DFT results

Compound	Symmetry	System	Functional	Remark	Ionization potential [eV]
(100)-oriented ordered In0.2Ga0.4Al0.4P surface	Imm2, No. 44	7.8 Å film	LDA	-	5.51
(100)-oriented ordered Hf0.5Ti0.5O2 surface	I-4m2, No. 119	7.8 Å film	WC	-	6.74
SnGeS2Se2	Pm	sheet, 1 layer	PBE+D3(BJ)	doubtful	6.08
Au2SO4	Fddd, No. 70	2D slab, 1 layer	HSE06	-	6.45
Ag2CeYSe4	C2/m	(100) surface, 12.3 Å film	PBE0	-	5.93
(001)-oriented rock-salt CdO surface	-	7.1 Å film	HSE06	-	5.65
(110)-oriented zinc-blende Si0.5Ge0.5 surface	F-43m, No. 216	5.9 Å film, hydrogen-capped	WC	-	4.61
AlAs	-	slab model of the (110) surface, about 14 Å thick, with N for the outermost As	revTPSS	-	4.65
V2O5	-	(010) film, about 12 Å thick	HSE06	-	7.66
LiI	-	slab model of the (110) surface, about 11 Å thick, with Br for the outermost I	HSE06@PBE	-	5.91
(11-20)-oriented GaBP2 surface	R3m, No. 160	7.0 Å film	HSE06@PBE	-	5.77
(10-10)-oriented hexagonal-diamond Ge surface	P63/mmc, No. 194	10.4 Å film, hydrogen-capped	PBEsol	-	4.24